First-principles data

Q: What does ωB97M-V//ωB97X-D3(BJ) give for gaseous Mo(C4H6)(CO)⁻ (anion of: (butadiene)(carbonyl)molybdenum) (remark: a ground state's spin is unsure)?
A: The ground-state spin multiplicity (2S + 1) is 2.

Task: estimate the RPBE + transition-state theory with r²SCAN vibrations result for Zr-Si divacancy in ZrSi in Cmcm (remark: the same calculation in r2SCAN missed its lab check on diffusion in compounds; a lower path may exist).
Answer: log10 of the defect diffusion coefficient along the b axis in cm²/s at 300 °C -24.4

Task: estimate the HSE06 on r²SCAN geometries result for Fd-3m Si_(1−x)Bi_x with x = 1.85% (9.2×10²⁰ substitutional Bi atoms per cm³) (periodic neutral impurities, r2SCAN lattice of the undoped host, spin-orbit coupling neglected) (remark: this method missed its lab check).
Answer: height of the Fermi level above the valence band top 1.329 eV, m*_opt (electrons) 0.356 m_e and unscreened plasma energy ħω_p 1.89 eV

Task: estimate the ωB97M-V//r²SCAN+rVV10 result for the reaction O-H* + Ru(dmpd)2 → O-Ru(dmpd)* + Hdmpd (Ru(dmpd)2 = bis(2,4-dimethylpentadienyl)ruthenium) at a full inhibitor layer of acetic acid (bound by AcOH + OH* → C2H3O2* + H2O; 3.4 per nm²), less one molecule per cell, on amorphous SiO₂ with 4.1×10¹⁴ OH/cm² (supercell area of 1.45 nm²) (remark: not checked against measurements; a lower path may exist; a spectator ligand has slipped on or left its metal; an unconfirmed saddle; one patch of a glass that a learned potential made; the slab has a lower form).
Answer: ETS − E(separated reactants) 1.44 eV, barrier height measured from the adsorbed state 2.29 eV and transition-state destabilization by the inhibitor (positive if raised), inhibited minus uninhibited surface at their respective best sites 1.30 eV

Q: What does r²SCAN give for a Zn atom (bonded to 4 O; 3.59 Å from the defect) at interstitial H (charge -1; as a hydroxyl; nearest metals Zn at 2.2 Å, Zn at 2.3 Å, Ga at 2.4 Å, In at 2.7 Å and In at 3.0 Å) in am-InGaZnO₄ (remark: such values missed their lab check; a learned potential made the glass; it may ionize in a larger cell; metals trap two of the electrons, and in HSE06 such forms are almost never as stable as charge +1; includes a lasting rearrangement of the glass)?
A: The electric quadrupole interaction constant C_Q(⁶⁷Zn) is -26.0 MHz and the electric field gradient asymmetry parameter is 0.70.

Task: estimate the HSE06 result for a Ga vacancy with added 3 H near the interface of amorphous Al2O3 on amorphous InGa3Zn2O8 (2.2 Å into the amorphous InGa3Zn2O8 from interface 1) (remark: one site in one model; includes a wider rearrangement of the stack; not checked against measurements).
Answer: passivation reaction energy referenced to H₂ molecules, with the Fermi level at mid-gap of amorphous InGa₃Zn₂O₈ (negative = exothermic) -6.44 eV

Q: What does LDA on r²SCAN+rVV10 geometries give for a polar o-phase (Pca21) HfO₂ (111) film with 5 layers of metal ions and vacuum on both sides (bulk polarization along c, pristine surfaces) (remark: not checked against measurements)?
A: The total energy of the corresponding bulk phase relative to the bulk m-phase (P21/c) is 48.6 meV per cation and the E_vac at the face with positive polarisation charge referenced to E_vac at the face with negative polarisation charge is -2.02 eV.

Task: estimate the HSE06 on r²SCAN geometries result for LiNbO3 in R3c (LiNbO3-type structure, in shear on (01-12) along [0-111], other stresses relaxed) (remark: on a coarse k-mesh that may miss the band edges).
Answer: energy gap Eg at the strain of maximum r2SCAN stress 4.82 eV

Q: What does a mean-field microkinetic model on optB88-vdW//rev-vdW-DF2 (worse than guessing on published processes) give for thermal atomic layer deposition of Mo on Mo(321) from MoF₆ and SiH₄, with MoF₆ dosed first (doses: 10 Pa for 2 s then 100 Pa for 10 s, with 5 s purges) (remark: this model missed its lab check; every site acts as a step edge in the model; some by-products' volatility is assumed)?
A: The maximum deposition temperature within the ALD window, scanned from 50 to 400 °C is 400 °C.

Q: What does r²SCAN with spin–orbit coupling give for hexagonal InPdY in P-62m, hexagonal (DFT-r2SCAN optimised crystal structure)?
A: The ⟨vF⟩ is 4.62 ×10⁵ m/s.

Task: estimate the r²SCAN+rVV10//PBE0-D3(BJ) result for the gas-phase reaction Sc(Me-amd)3 → Sc(CH3NC(CH3)NCH2)(Me-amd) + HMe-amd (HMe-amd: N,N'-dimethylacetamidine, Me-amd: N,N'-dimethylacetamidinate) (remark: the same calculation in ωB97M-V missed its lab check on main-group barriers; the saddle lies below the separated products; a bond opens before this saddle, over an unknown barrier).
Answer: enthalpy barrier at 298 K for one step 177.6 kJ mol⁻¹

Q: What does HSE06 on r²SCAN+rVV10 geometries give for polar orthorhombic (Pca21) HfO2 with Te on 12.5% of the cation sites (stress-free, one quasi-random Hf28Te4O64 cell, lowest unconstrained path found for polarization reversal in 32 formula units) (remark: not checked against measurements)?
A: The energy barrier for polarization reversal is 61.8 meV per formula unit.

Task: estimate the r²SCAN result for H interstitial in an amorphous Ga-Zn mixed oxide (Ga:Zn = 5:1 by moles of metal) (charge +1, hydroxyl O bonded to Ga at 1.90 and 2.04 Å, next O at 1.88 Å from H) (remark: a learned potential made the glass; this method's wavenumbers just missed their lab check).
Answer: O-H stretching frequency in the harmonic approximation 3408 cm-1, O–H bond distance 0.982 angstrom and Bader charge on H 0.60 e

Q: What does r²SCAN with semicore states give for an O atom (bonded to 2 In and 1 Ga at 1.85 to 2.22 Å) in amorphous 1:3:2 indium-gallium-zinc oxide (quenched, defect-free, sample ID 1) (remark: such values missed their lab check; a learned potential made the glass)?
A: The ¹⁷O QCC (C_Q) is 5.21 MHz.

Q: What does transition-state theory on optB88-vdW//r²SCAN+rVV10 give for the reaction HexSH → C6H13S* + H* (by S-H scission, on the surface's metal atoms; HexSH = hexanethiol) on clean TiN(100) surface (1.16 nm² supercell, gas pressure 10 Pa) (remark: r2SCAN+rVV10 missed its lab check on sticking probabilities; a structure isn't fully relaxed; crowded by its periodic images; with estimated vibrations)?
A: The activation energy of the reaction from the adsorbed state, from the local Arrhenius slope at 250 °C is 0.51 eV, the base-10 logarithm of the unimolecular rate constant from the adsorbed state in s⁻¹ at 250 °C is 7.9, the log10 of the backward rate constant (s⁻¹) at 250 °C is 4.9 and the log10 γ (γ = reaction probability per collision) at 250 °C is 0.0.

Task: estimate the transition-state theory on rev-vdW-DF2//r²SCAN+rVV10 result for the reaction N-H* + MoCl5 → N-MoCl4* + HCl at a full inhibitor layer of methanesulfonic acid (bound by MeSO3H + NH2* → CH3SO3* + NH3; 3.4 per nm²) on amorphous Si₃N₄ with 4.3×10¹⁴ cm⁻² NH₂ and 4.3×10¹⁴ cm⁻² NH (1.16 nm² supercell, gas pressure 10 Pa) (remark: not checked against measurements; an unconfirmed saddle; its edge-sharing tetrahedra may be unusually reactive; one patch of a glass that a learned potential made; the slab has a lower form; with estimated vibrations).
Answer: common logarithm of the net per-site reaction rate in s⁻¹ at 250 °C, competition from other reactions ignored -16.9, common logarithm of the net per-site reaction rate in s⁻¹ at 400 °C, competition from other reactions ignored -13.6 and common logarithm of the net per-site reaction rate in s⁻¹ at 550 °C, competition from other reactions ignored -11.5

Task: estimate the r²SCAN+rVV10 result for 1,3-dimethylimidazol-2-ylidene adsorbed on bare Ru(0001) (intact molecule, surface coverage 0.99 nm^-2).
Answer: slab deformation energy 0.66 eV, adsorbate contribution to the deformation energy 2.54 eV, interaction energy of the deformed adsorbate and surface -6.33 eV and E_ads,nl (nonlocal dispersion part of the adsorption energy) -0.82 eV

Q: What does r²SCAN give for L12 SnPt₃ in Pm-3m, cubic (DFT-r2SCAN optimised crystal structure) (remark: the lattice has imaginary phonons at 295 K in one or more functionals)?
A: The product of bulk resistivity and electron mean free path, ρ₀λ, for constant mean free path is 31.9 ×10⁻¹⁶ Ω m².

Task: estimate the r²SCAN+rVV10 result for the reaction O-H* + MoO2Cl2 → O-MoO2Cl* + HCl at a full inhibitor layer of (dimethylamino)trimethylsilane (bound by SiMe3(NMe2) + H* → SiC3H9* + C2H7N; 2.7 per nm²), less one molecule per cell, on model native oxide of W: a-WO₃, 4.1 OH nm⁻² (supercell area of 1.46 nm²) (remark: one patch of a glass that a learned potential made).
Answer: q_Bader of the reacting H atom at the transition state 0.50 e, q_Bader of the reacting Mo atom at the transition state 2.56 e and q_Bader of the reacting Cl atom at the transition state -0.54 e

Task: estimate the scalar-relativistic r²SCAN result for an isolated K⁰–Sn⁰ atom pair (energetically lowest electronic state obtained).
Answer: HOMO energy at 1.2 Å -3.19 eV, HOMO energy at 1.3 Å -3.10 eV, HOMO energy at 1.4 Å -3.03 eV, HOMO energy at 1.5 Å -2.98 eV, HOMO energy at 1.6 Å -2.94 eV and HOMO energy at 1.8 Å -2.87 eV

Q: What does r²SCAN with semicore states give for an O atom (bonded to 3 In and 1 Zn at 2.01 to 2.33 Å) in amorphous In-Ga-Zn oxide (In:Ga:Zn = 4:1:1) (defect-free, quenched sample 3) (remark: such values missed their lab check; a learned potential made the glass)?
A: The ¹⁷O QCC (C_Q) is 2.09 MHz.

Task: estimate the HSE06 on r²SCAN geometries result for a Zn atom (bonded to 4 O; 3.94 Å from the defect) at interstitial H (charge -1; as H on metal; nearest metals Zn at 1.6 Å, Zn at 1.7 Å, Zn at 2.7 Å, Zn at 2.8 Å and In at 2.8 Å) in amorphous In-Zn-O with In:Zn = 1:5 (remark: such values missed their lab check; a learned potential made the glass; usually not the lowest form at this charge).
Answer: electric quadrupole interaction constant C_Q(⁶⁷Zn) 25.5 MHz

Task: estimate the r²SCAN result for Au dissolved in cubic TaC in Fm-3m, cubic (rich limits from the elemental reference phases or the onset of spontaneous vacancy formation, neglecting secondary compound phases) (remark: this method missed its lab check).
Answer: activation energy for C-vacancy-mediated diffusion at equilibrium under Ta-rich conditions, referenced to the most stable site 3.43 eV and equilibrium activation energy for diffusion by the C vacancy mechanism, relative to its most stable site (C-rich limit) 4.22 eV

Task: estimate the ωB97X-D3(BJ) result for gaseous InMe(OSiH3)⁺ (singlet, cation of: methyl(siloxo)indium).
Answer: zero-point vibrational energy 1.799 eV

Task: estimate the a collision-limit estimate on ωB97M(2)//PBE0-D3(BJ) result for the gas-phase reaction MoCpH(CO)3 → MoCp(CO)3 + H (remark: not checked against measurements).
Answer: upper bound on log10(k∞/s⁻¹) at 200 °C -15.2, upper bound on log10(k∞/s⁻¹) at 300 °C -9.7 and upper bound on log10(k∞/s⁻¹) at 400 °C -5.9

Q: What does r²SCAN give for a Ga atom (bonded to 4 O; 2.68 Å from the defect) at an O vacancy holding two H (charge 0; as two H on metals; the missing O was bonded to 3 Ga; nearest metals Ga at 1.6 Å, Ga at 1.8 Å, Ga at 2.7 Å, Ga at 2.8 Å and Ga at 3.4 Å) in am-Ga₂O₃ (remark: not checked against measurements; a learned potential made the glass; with the core hole its sign may differ)?
A: The Ga 1s BE shift (initial state only) vs. mean Ga BE of the defect-free film is 0.51 eV and the initial-state ΔBE(Ga 1s) vs. the same atom without the defect is 0.17 eV.

Task: estimate the r²SCAN+rVV10 result for wz-AlN with a cation-site Sc concentration of 33.3% (ε = -1% (biaxial), (0001) film, Al₃₂Sc₁₆N₄₈ SQS supercell, collective wurtzite-to-wurtzite inversion via the layered-hexagonal geometry).
Answer: switched charge density along c divided by two (Ps) 117.2 μC cm⁻², mean anion displacement relative to the cations 1.120 angstrom and mean effective charge of an anion over its switching displacement -2.98 e

Task: estimate the r²SCAN result for a Ti atom (bonded to 6 N at 2.09 to 2.19 Å; 2.3 Å into the electrode from the electrode's outer plane) in a stack of HfO₂ (monoclinic, (001) orientation) between TiN(111) electrode layers (remark: one small model of the interface).
Answer: q_Bader(Ti) in the ground state 1.83 e

Q: What does r²SCAN-D4//ωB97X-D3(BJ) give for F-atom loss on electron ionization of gaseous TaHF (products: TaH⁺ + F + 2 e⁻) (remark: not checked against measurements; a ground state's spin is unsure)?
A: The thermodynamic energy threshold E_thr at 0 K is 13.73 eV.

Q: What does RPBE//r²SCAN+rVV10 give for the reaction GeH4(g) → GeH3* + H* (dissociative adsorption; GeH3 goes to the C atom and H to the Si atom) at an atom of a step's edge and a top atom bonded to it (bare Si and bare C) on H-precovered 4H-SiC(000-1) surface with bilayer steps, bare only where the reaction needs open sites (surface supercell of 2.62 nm²) (remark: r2SCAN+rVV10 missed its lab check on barriers)?
A: The ΔE‡ (from the adsorbed state) is 0.33 eV, the saddle-point energy relative to the separated reactants is 0.51 eV, the reverse barrier is 2.60 eV and the energetic span of the reaction path (largest rise from any state to a later one) is 0.51 eV.

Q: What does r²SCAN+rVV10 give for gadolinium-doped HfO₂ in the polar Pca2_1 phase, Gd on 12.5% of cation sites with compensating V_O on 3.12% of O sites (0 GPa, Hf₂₈Gd₄O₆₂ quasirandom supercell, single configuration, single domain, 1-axis on the long axis, 3-axis on the polarization vector as defined from cubic fluorite) (remark: not checked against measurements)?
A: The elastic modulus C11 is 338 GPa, the elastic modulus C22 is 380 GPa, the elastic modulus C33 is 383 GPa, the elastic modulus C23 is 133 GPa, the elastic modulus C13 is 116 GPa and the elastic modulus C12 is 149 GPa.

Task: estimate the r²SCAN-D4/SMD//B3LYP-D4 result for the aqueous cleavage of the Si-Si bond of SiH3-SiH3 (a cluster model of silicon) by HF2⁻ (3 further explicit waters, etchant at 1 mol/L, associative path) (remark: this method missed its lab check; in ωB97M-V/SMD it lies below a neighboring minimum, so is no barrier from that side).
Answer: Gibbs free energy of TS3 (Si–F bond formation with H transfer) relative to the separated reactants at 25 °C 88.2 kJ mol⁻¹ and ΔG_TS4 relative to the sum of the isolated reactants (transfer of 2 H, T = 25 °C) 77.8 kJ mol⁻¹